First-principles data

- Si40C44H60 model of a-SiC:H at 42 at% H, reaction Si-C + HCl → Si-Cl + H-C of one molecule with one Si-C bond, at one 1.88 Å bond picked for a low transition state, with the attacked Si bonded to 3 C and 1 Si, and the leaving C to 2 H and 2 Si at angles of 111°, 111° and 112° to the bond: r²SCAN on r²SCAN+rVV10 geometries (remark: the same calculation in r2SCAN+rVV10 missed its lab check on reaction energies; the glass is a bond-switching model) Δ_rE relative to the infinitely separated molecule and glass, negative if exoergic -0.41 eV
- AlCl3* → AlCl2* + Cl* step on a θ-CuAl2(101) slab with mixed Al/Cu termination: r²SCAN+rVV10//rev-vdW-DF2 (remark: this method puts whole depositions too far uphill) energy of reaction with all species adsorbed separately 0.01 eV
- otherwise bare β2(2×4)-reconstructed InAs(001) surface, reaction C2H5* → H* + C2H4(g) (β-hydride elimination; the group's β H atom goes to a surface As atom that is bonded to its site) at a threefold atom at the trench's edge and the dimer atom that it bears (In-C2H5 and bare As), 2.96 nm² cell: rev-vdW-DF2//r²SCAN+rVV10 (remark: not checked against measurements) ΔE_rxn (separated products) 0.93 eV, surface reaction energy excluding product desorption 0.78 eV, energy required to desorb the gaseous product 0.15 eV
- elementary step CN* -> C* + N* on the Ir(100) surface: RPBE//rev-vdW-DF2 (remark: not checked against measurements) energy of reaction with all species adsorbed separately -0.01 eV
- reaction Ti(N(CH3)2)2Cl2* → Ti(N(CH3)2)Cl2* + N(CH3)2* on Si/Ti-terminated C54-TiSi2(131) (axes a < b < c): RPBE//rev-vdW-DF2 (remark: this method puts whole depositions too far uphill) energy of reaction with all species adsorbed separately -1.30 eV
- CH3C(O)2CHC(CH3)O* → CH3C(O)2CHC(CH2)O* + H* on Rh(100): rev-vdW-DF2 (remark: not checked against measurements) energy of reaction with all species adsorbed separately -0.55 eV
- LaAlO3 in the amorphous state, reaction Al-O + HF → Al-F + H-O of one molecule with one Al-O bond, at one 1.76 Å bond picked for a low transition state, with the attacked Al bonded to 4 O, and the leaving O to 1 Al and 3 La at angles of 84°, 123° and 131° to the bond: rev-vdW-DF2 on r²SCAN+rVV10 geometries (remark: the same calculation in r2SCAN+rVV10 missed its lab check on reaction energies; a learned potential made the glass; other bonds change too; the search is unsure in glasses with a metal; the molecule falls apart with no barrier; the attacked bond doesn't fully break) Δ_rE relative to the infinitely separated molecule and glass, negative if exoergic -1.69 eV
- reaction AlH2(dmap)* → AlH(dmap)* + H* on Al-terminated Ni2Al3(10-11), dmap: 1-dimethylamino-2-propoxide: optB88-vdW//rev-vdW-DF2 (remark: this method puts whole depositions too far uphill) energy of reaction with all species adsorbed separately 0.08 eV
- hydroxylated α-Al2O3(0001), with 15.3 bridging OH per nm², reaction O-H* + O-Si(OH)3* → (O)2Si(OH)2* + H2O (condensation; following O-H* + SiCl4 → O-SiCl3* + HCl and then O-SiCl3* + H2O → O-SiCl2(OH)* + HCl and then O-SiCl2(OH)* + H2O → O-SiCl(OH)2* + HCl and then O-SiCl(OH)2* + H2O → O-Si(OH)3* + HCl; the grafted Si is bonded to one O of the surface), 1.37 nm² cell: r²SCAN+rVV10 (remark: not checked against measurements) reaction energy to the separated products 1.39 eV, best-site reaction energy to the separated products 1.10 eV, ΔE_rxn to the adsorbed products, prior to product desorption 0.73 eV, ΔE_des (gaseous product) 0.67 eV
- Ta(110) whose terrace holds 4.9 Cl atoms per nm², etch step *TaO + *Cl → TaOCl(g) (the Ta is an adatom, and takes Cl from the terrace), 1.23 nm² cell: rev-vdW-DF2//r²SCAN+rVV10 (remark: not checked against measurements; its electronic state is in doubt; other bonds change too) reaction energy excluding product desorption -0.07 eV
- (001)-(2×1) surface of Ge, clean away from the reaction site, reaction F* + H* → HF(g) (recombinative desorption) at neighbouring atoms of two dimers in one row (Ge-F and Sn-H), 2.56 nm² cell: HSE06-D3(BJ)//r²SCAN+rVV10 (remark: not checked against measurements) ΔE_rxn (separated products) 0.84 eV, surface reaction energy excluding product desorption 0.61 eV, energy required to desorb the gaseous product 0.24 eV
- α-quartz SiO2(10-10) surface with 7.6 vicinal Si-OH groups per nm², etch step (*O)3Si(OH) + HF(g) + NH3(g) → (*O)3SiF + H2O(g) + NH3(g) (HF replacing OH, with NH3 as the proton's relay), 1.31 nm² cell: RPBE//r²SCAN+rVV10 (remark: not checked against measurements) net energy change from isolated reactants to isolated products -0.05 eV, adsorbed product complex energy with respect to the isolated reactants -0.63 eV, total desorption energy of the two gaseous products 0.58 eV
- a-SiO_x with x = 1.5 (simulation cell: Si44O66), reaction Si-O + HCl → Si-Cl + H-O of one molecule with one Si-O bond, at one 1.63 Å bond picked as typical, with the attacked Si bonded to 3 O and 1 Si, and the leaving O to 2 Si at an angle of 146° to the bond: rev-vdW-DF2 on r²SCAN+rVV10 geometries (remark: the same calculation in r2SCAN+rVV10 missed its lab check on reaction energies; the glass is a bond-switching model; the attacked bond doesn't fully break) Δ_rE relative to the infinitely separated molecule and glass, negative if exoergic 1.03 eV
- decomposition CHCHCC* → C2H2* + C2* on CuAl(001) in its η2 phase (Al/Cu-terminated, axes b < c < a): optB88-vdW//rev-vdW-DF2 (remark: not checked against measurements) energy of reaction with all species adsorbed separately 0.37 eV
- a-SiOCN containing 11 at.% H (Si40O40N18C10H14 cell), reaction Si-C + CH3OH → Si-OCH3 + H-C of one molecule with one Si-C bond, mean over 3 typical bonds: r²SCAN+rVV10 (remark: this method missed its lab check on reaction energies; the glass is a bond-switching model) Δ_rE relative to the infinitely separated molecule and glass, negative if exoergic 0.74 eV
- clean β-Mo2N(001) surface, etch step *NH2 + *NH → *N + NH3(g) (NH3 forming from NH2 and a neighbouring NH; once the site has reacted with 3 HBr), 1.44 nm² cell: r²SCAN+rVV10 (remark: not checked against measurements; its electronic state is in doubt; other bonds change too; r2SCAN+rVV10's magnetism here may be an artefact; the initial surface may have a lower form; the surface is metastable, as it has a lower form) reaction energy including product desorption 1.50 eV, reaction energy excluding product desorption 0.32 eV
- reaction Al(iPr-amd)(CH3)* → Al(iPr-amd)* + CH3* on Al-terminated NiAl(100), iPr-amd: N,N'-diisopropylacetamidinate: rev-vdW-DF2 (remark: this method puts whole depositions too far uphill) energy of reaction with all species adsorbed separately -0.02 eV
- Br-terminated Ge(100)-(2×1), one Br per dimer atom, etch step (*Ge)2(*GeBr)GeBr + Br(g) → Ge-Br-Ge, with the radical bridging the two atoms whose bond has parted (Br• breaking the Ge-Ge dimer bond), 1.28 nm² cell: RPBE//r²SCAN+rVV10 (remark: not checked against measurements; without the halogen atom's spin-orbit coupling) ΔE_rxn (separated reactants → product) 0.01 eV
- reaction CH3C(C)C(C)CH3* → 2 CH3CC* on Ru/Si-terminated CsCl-type RuSi(110) precovered with 14.4 Si per nm², 0.97 nm² cell: optB88-vdW//rev-vdW-DF2 (remark: not checked against measurements; the surface itself rearranges; the layer rearranges into a higher form than its reference, and a lower one may exist) energy of reaction with all species adsorbed separately 1.38 eV
- HfO2(-111) (monoclinic, fluorinated surface, 18.3 F/nm²), ligand transfer F* + B(OCH3)3 → OCH3* + BF(OCH3)2, which hands OCH3 to a top Hf atom (originally bonded to 5 F and 3 O), 1.31 nm² cell: r²SCAN+rVV10 (remark: not checked against measurements; other bonds change too; the product has a lower form; the starting site has a lower form; the surface is metastable, as it has a lower form) energy of reaction between the separated reactants and the separated products 0.09 eV, E_des(product) 0.62 eV
- bond scission in SiHI3* yielding SiI3* + H* on hexagonal MoSi2(10-11) terminated by Si atoms: r²SCAN+rVV10//rev-vdW-DF2 (remark: not checked against measurements; the surface itself rearranges; an adsorbate has partly split) energy of reaction with all species adsorbed separately -1.45 eV
- MgAl2O4 in the amorphous state, reaction Mg-O + HF → Mg-F + H-O of one molecule with one Mg-O bond, at one 2.09 Å bond picked as typical, with the attacked Mg bonded to 4 O, and the leaving O to 2 Al and 2 Mg at angles of 84°, 102° and 129° to the bond: r²SCAN on r²SCAN+rVV10 geometries (remark: the same calculation in r2SCAN+rVV10 missed its lab check on reaction energies; a learned potential made the glass; other bonds change too; the search is unsure in glasses with a metal; the molecule falls apart with no barrier) Δ_rE relative to the infinitely separated molecule and glass, negative if exoergic -0.76 eV
- reaction Al(CH3)2Cl2* → Al(CH3)Cl2* + CH3* on Al-terminated D0₂₃-ZrAl3(110): r²SCAN+rVV10//rev-vdW-DF2 (remark: this method puts whole depositions too far uphill) energy of reaction with all species adsorbed separately -0.46 eV
- amorphous La2Hf2O7, reaction Hf-O + NH3 → Hf-NH2 + H-O of one molecule with one Hf-O bond, at one 2.02 Å bond picked as typical, with the attacked Hf bonded to 6 O, and the leaving O to 2 Hf and 1 La at angles of 104° and 138° to the bond: rev-vdW-DF2 on r²SCAN+rVV10 geometries (remark: the same calculation in r2SCAN+rVV10 missed its lab check on reaction energies; a learned potential made the glass; other bonds change too; the search is unsure in glasses with a metal; the attacked bond doesn't fully break) Δ_rE relative to the infinitely separated molecule and glass, negative if exoergic 1.91 eV
- reaction Ru(dmpd)2* → Ru(CH3C(CH2)CC(CH2)CH3)(dmpd)* + H* on Ru(10-11), dmpd: 2,4-dimethylpentadienyl: r²SCAN+rVV10//rev-vdW-DF2 (remark: this method puts whole depositions too far uphill; close to its periodic image, so may depend on the cell's size) energy of reaction with all species adsorbed separately -3.91 eV
- reaction Hf(CH3O)(MeCp)2(CH3)* → Hf(CH3O)(MeCp)(CH3)* + (MeCp)* on Si-terminated HfSi(210) (axes b < c < a): r²SCAN+rVV10//rev-vdW-DF2 (remark: this method puts whole depositions too far uphill) energy of reaction with all species adsorbed separately -1.12 eV
- otherwise clean GaN(10-10), reaction C2H5* + H* → C2H6(g) (recombinative desorption) at two top atoms that face each other across a trough (Ga-C2H5 and N-H), 1.32 nm² cell: rev-vdW-DF2//r²SCAN+rVV10 (remark: not checked against measurements) ΔE_rxn (separated products) 0.97 eV, surface reaction energy excluding product desorption 0.67 eV, energy required to desorb the gaseous product 0.31 eV
- the reaction Co(tmeda)* → Co(CH3N(CH3)CH2CHN(CH3)CH3)* + H* on Co/Si-terminated CoSi2(110), tmeda: tetramethylethylenediamine: rev-vdW-DF2 (remark: this method puts whole depositions too far uphill) energy of reaction with all species adsorbed separately -0.33 eV
- reaction CH3C(CH)O* + O* → CH3C(C)O* + OH* on the Pt(111) surface: optB88-vdW//rev-vdW-DF2 (remark: not checked against measurements) energy of reaction with all species adsorbed separately -0.10 eV
- Si(100)-(2×1), with one NH2 and one H on each dimer, and every NH2 on the same side of the row, etch step (*Si)2(*SiH)Si(NH2) + HBr(g) → (*Si)2SiBr(NH2) + *SiH2 (HBr breaking the Si-Si dimer bond), 1.18 nm² cell: HSE06-D3(BJ)//r²SCAN+rVV10 (remark: not checked against measurements) ΔE (separated reactants → product) -1.15 eV
- α-AlF3(01-12) at its sixfold site, ligand transfer F* + AlCl(CH3)2 → CH3* + AlFCl(CH3), which hands CH3 to a top Al atom (originally bonded to 6 F; already with 1 CH3 in place of as many F), 1.92 nm² cell: rev-vdW-DF2//r²SCAN+rVV10 (remark: not checked against measurements; the product has a lower form) energy of reaction between the separated reactants and the separated products 1.93 eV, E_des(product) 2.23 eV
- InGaZnO4 in the amorphous state, reaction Zn-O + HCl → Zn-Cl + H-O of one molecule with one Zn-O bond, mean over 3 typical bonds: PBE0-D3(BJ) on r²SCAN+rVV10 geometries (remark: the same calculation in r2SCAN+rVV10 missed its lab check on reaction energies; a learned potential made the glass; the search is unsure in glasses with a metal; many such bonds gave no path; at some sites the attacked bond doesn't fully break; at some sites it includes a lasting rearrangement of the glass) Δ_rE relative to the infinitely separated molecule and glass, negative if exoergic 0.64 eV